Simulation summary

Task: estimate the DFT (PBE) result for omega-Zr [P6/mmm].
Answer: density of states within about 0.2 eV of the Fermi energy 0.980 states/eV per atom and average Fermi velocity 3.193 10⁵ m/s

Task: estimate the DFT (PBE) result for B20 MnSi [#198].
Answer: a-axis length 4.518 angstrom, density 5.979 g/cc, average nearest-neighbor distance ⟨d_NN⟩ 2.280 angstrom and smallest interatomic separation 2.280 angstrom
When it is measured, a = 4.557 Å (cubic) and the density is 5.9 g/cm³ (288 K).

Q: What does DFT (PBEsol) give for a neutral Zr vacancy in C14 ZrAl2 [P63/mmc] (36-atom cell, Al-rich)?
A: The energy of formation is 1.5 eV.

Q: What does DFT (PBE) give for post-perovskite IrCaO3?
A: The ΔE_f is -1.7 eV/atom.

Task: estimate the DFT (PBE) result for the (11-20) surface of AgAlTe2 [R-3m] (4.1 Å film).
Answer: average nearest-neighbor distance ⟨d_NN⟩ 2.637 angstrom, geometric slab thickness excluding atomic radii 3.344 angstrom and smallest interatomic separation 2.629 angstrom

Q: What does DFT (PBEsol) give for a neutral Sb_Al center (next to 3 As and 1 Sb) in Al5PAs2Sb2 [#8] (30-atom supercell, referenced to the pure elements) (remark: doubtful: it includes the strain energy of another functional's geometry)?
A: The energy of formation is 2.0 eV.

Task: estimate the DFT (PBE) result for InSc4N5 [#139] (remark: without LO-TO splitting).
Answer: maximum zone-center phonon frequency (no LO-TO splitting) 617 cm^-1

Task: estimate the DFT (PBE) result for the AlIn2PAs2(010) surface [#8] (6.3 Å thick layer).
Answer: E_vac − E_VBM 5.2 eV

Q: What does AM05 give for an As_S center (next to 1 Cu) in CuSrOS [#6] (1/8 substitution) (remark: doubtful: it includes the strain energy of another functional's geometry)?
A: The substitution energy is 0.9 eV.

Task: estimate the WC result for the rutile HfO2(001) surface (11.2 Å thick layer).
Answer: conduction band minimum below the vacuum level 1.9 eV
Experimentally, HfO2 (phase not stated) has an electron affinity of 2.7 eV.

Q: What does HSE06 hybrid DFT give for a neutral S_Mo center in a sheet of W2MoS6 (periodic cell with 36 atoms)?
A: The E_vac − E_VBM is 5.7 eV.

Task: estimate the PW91 result for Pt2CoSi6 [#71].
Answer: density of states within about 0.4 eV of the Fermi energy 0.195 states/eV per atom